First-principles data

Crystal	Case	Theory	Remark	Result
β-Si₃N₄(0001) with 6.0 NH₂/nm² and 6.0 NH/nm²	band of the bend of NH bonded to Hf and Si (one mode per cell) at the reacting site after the step N-H* + N-Hf(NH2)3* → (N)2Hf(NH2)2* + NH3 (earlier: HfCl4 binds at N-H and loses Cl as HCl, then NH3 replaces the grafted group's Cl with NH2, releasing HCl (three times)), 1.5 nm² per periodic cell	r2SCAN+rVV10	such values missed their lab check in r2SCAN+rVV10; the product may have lower forms	ν̃_harm 1039 cm-1
hydroxylated (1̄11) surface of monoclinic HfO₂ with 2.3 terminal OH/nm² and 2.3 bridging OH/nm²	band of the twist of CH2 bonded to C and Si (mixed with the rock of CH3 bonded to C; the lower in wavenumber of 2 such; one mode per cell) at the reacting site after the step O-H* + Si(nPr)Cl3 → O-Si(nPr)Cl2* + HCl, 1.3 nm² per periodic cell	DFT (PBEsol)	such values missed their lab check in r2SCAN+rVV10; the product may have lower forms	ν̃_harm 975 cm-1
amorphous InGaZnO4 with 6.9 OH per nm²	band of the antisymmetric deformation of CH3 bonded to C (6 modes per cell) at the reacting site after the step O-H* + Si(OEt)4 → O-Si(OEt)3* + EtOH, 1.2 nm² cell	r2SCAN+rVV10	such values missed their lab check in r2SCAN+rVV10; one small patch, and a learned potential made the glass; the product may have lower forms	harmonic band position averaged over modes with intensities as weights 1473 cm-1; harmonic wavenumber with deuterium substituted for hydrogen 1056 cm-1
α-cristobalite SiO2(101) with 4.9 single silanols per nm²	band of the bend of OH bonded to Hf and Si (the higher in wavenumber of 2 such; one mode per cell) at the reacting site after the step O-Hf(C5H5)(OH)2* + H2O → O-Hf(OH)3* + CpH (earlier: HfCp(NMe2)3 binds at O-H and loses NMe2 as HNMe2, then H2O replaces the grafted group's NMe2 with OH, releasing HNMe2 (twice)), 1.6 nm² cell	r2SCAN+rVV10	such values missed their lab check in r2SCAN+rVV10; the product may have lower forms	ν̃_harm 1113 cm-1; harmonic wavenumber with deuterium substituted for hydrogen 823 cm-1